According to TASK, the SiO2/4H-SiC(1-100) interface with one nearby Si atom replaced by C (2.8 Å into the 4H-SiC from interface 1, at a site bonded to 4 C) (remark: one site in one model; one charge is only metastable; the same calculation in HSE06 missed its lab check) has a (0/-1) charge transition level above the VBM of 4H-SiC of 3.18 eV.